Computed values

Crystal  Case  Method  Remark  Result
Cl/Si(100)-(2×1) (two Cl per dimer, one on each atom)  one impact of a neutral 25 eV Ar atom, incident along the normal, on a line that passes 1.91 Å from Si 1.2 Å below the top and 0.14 Å from Si 2.5 Å below the top, slab at 0 K, depths below the host's highest atom, negative above it  r²SCAN molecular dynamics  one trajectory, not a mean  projectile d$_{NN}$ (t = 557.2 fs) 2.65 Å
uncovered Pt(111) substrate  one impact of a neutral 14.3 eV Xe atom, polar angle of incidence 45°, impact parameters of 1.63 Å and 1.95 Å with respect to two first-layer Pt atoms, surface temperature 0 K, depth counted downward from the top host atom  r²SCAN molecular dynamics  one trajectory, not a mean  projectile d$_{NN}$ (t = 1.3 fs) 4.43 Å; projectile d$_{NN}$ (t = 16.5 fs) 3.92 Å; projectile d$_{NN}$ (t = 30.6 fs) 3.50 Å; projectile d$_{NN}$ (t = 44.7 fs) 3.16 Å; projectile d$_{NN}$ (t = 59 fs) 2.93 Å; projectile d$_{NN}$ (t = 73.5 fs) 2.54 Å
uncovered W(100) substrate  one impact of a neutral 25 eV He atom, incident at 90° to the surface plane, undeflected path 1.41 Å from one W and 1.74 Å from a second, both in the topmost layer, target temperature 0 K, depth increasing inward from the highest host atom  r²SCAN molecular dynamics  one trajectory, not a mean  projectile d$_{NN}$ (t = 0.4 fs) 3.52 Å; projectile d$_{NN}$ (t = 2.3 fs) 2.93 Å; projectile d$_{NN}$ (t = 4.1 fs) 2.38 Å; projectile d$_{NN}$ (t = 6 fs) 1.90 Å; projectile d$_{NN}$ (t = 8 fs) 1.55 Å; projectile d$_{NN}$ (t = 10.1 fs) 1.47 Å
graphite(0001) slab  one impact of a neutral 30 eV Ar atom, incident along the normal, aimed at a point 0.1 Å from the highest C atom, on a line that passes 0.10 Å from C at the top and 1.36 Å from C at the top, slab at 0 K, depths below the host's highest atom, negative above it  r²SCAN molecular dynamics  one trajectory, not a mean  projectile d$_{NN}$ (t = 1.1 fs) 3.42 Å; projectile d$_{NN}$ (t = 6.5 fs) 2.77 Å; projectile d$_{NN}$ (t = 12 fs) 2.14 Å; projectile d$_{NN}$ (t = 17.9 fs) 1.62 Å; projectile d$_{NN}$ (t = 22.5 fs) 1.45 Å; projectile d$_{NN}$ (t = 29.4 fs) 1.66 Å
fluorinated ($\bar{1}$11) facet of m-HfO$_2$ carrying 18.3 F per nm²  one impact of a neutral 50 eV Ar atom, incident along the normal, aimed at a point 0.1 Å from the middle of the widest gap between the top atoms, on a line that passes 1.73 Å from F 1.0 Å above the top and 1.85 Å from F 0.3 Å above the top, slab at 0 K, depths below the host's highest atom, negative above it  r²SCAN molecular dynamics  one trajectory, not a mean  projectile d$_{NN}$ (t = 0.8 fs) 3.41 Å; projectile d$_{NN}$ (t = 5 fs) 2.87 Å; projectile d$_{NN}$ (t = 9.2 fs) 2.39 Å; projectile d$_{NN}$ (t = 13.4 fs) 2.03 Å; projectile d$_{NN}$ (t = 17.8 fs) 1.83 Å; projectile d$_{NN}$ (t = 23.1 fs) 1.43 Å
bare Mo(110)  one impact of a neutral 25 eV Ar atom, incident along the normal, on a line that passes 1.56 Å from Mo at the top and 1.68 Å from Mo at the top, slab at 0 K, depths below the host's highest atom, negative above it  r²SCAN molecular dynamics  one trajectory, not a mean  projectile d$_{NN}$ (t = 49.7 fs) 1.97 Å; projectile d$_{NN}$ (t = 118.2 fs) 3.02 Å; projectile d$_{NN}$ (t = 139.9 fs) 3.34 Å; projectile d$_{NN}$ (t = 160.2 fs) 3.71 Å; projectile d$_{NN}$ (t = 199.8 fs) 4.56 Å
rearranged form of amorphous SiO2 with F  one impact of a neutral 25 eV Ar atom, incident along the normal, aimed at a point 0.1 Å from the middle of the widest gap between the top atoms, on a line that passes 1.84 Å from F 0.5 Å below the top and 1.56 Å from O 1.2 Å below the top, slab at 0 K, depths below the host's highest atom, negative above it  r²SCAN molecular dynamics  one trajectory, not a mean; a learned potential made the glass  projectile d$_{NN}$ (t = 482.4 fs) 3.51 Å
uncovered Ru(0001) substrate  one impact of a neutral 25 eV Cl atom, incident perpendicular to a 0 K slab, targeted 0.1 Å from the uppermost Ru atom, undeflected path passing 0.10 Å from a top Ru atom and 1.48 Å from one 2.0 Å below the top, depths positive below and negative above the uppermost host atom  r²SCAN molecular dynamics  one trajectory, not a mean  projectile d$_{NN}$ (t = 38.6 fs) 3.29 Å
uncovered Cu(111) substrate  one impact of a neutral 50 eV Ar atom, incident at 90° to the surface plane, undeflected path 0.71 Å from one Cu and 1.90 Å from a second, both in the topmost layer, target temperature 0 K, depth increasing inward from the highest host atom  r²SCAN molecular dynamics  one trajectory, not a mean  projectile d$_{NN}$ (t = 24.3 fs) 1.48 Å; projectile d$_{NN}$ (t = 33.5 fs) 1.59 Å; projectile d$_{NN}$ (t = 62.9 fs) 2.52 Å; projectile d$_{NN}$ (t = 77.8 fs) 2.81 Å; projectile d$_{NN}$ (t = 91.1 fs) 3.20 Å; projectile d$_{NN}$ (t = 117.7 fs) 4.18 Å
clean Si$_{0.5}$Ge$_{0.5}$(100)-p(2×2) surface with buckled dimers  one impact of a neutral 50 eV Ar atom, incident at 75° from the normal, on a line that passes 1.98 Å from Ge at the top and 1.95 Å from Si 0.9 Å below the top, slab at 0 K, depths below the host's highest atom, negative above it  r²SCAN molecular dynamics  one trajectory, not a mean  projectile d$_{NN}$ (t = 26.3 fs) 2.27 Å; projectile d$_{NN}$ (t = 30.6 fs) 2.63 Å; projectile d$_{NN}$ (t = 50.2 fs) 2.06 Å; projectile d$_{NN}$ (t = 69.2 fs) 2.71 Å; projectile d$_{NN}$ (t = 94.7 fs) 2.53 Å; projectile d$_{NN}$ (t = 116 fs) 3.89 Å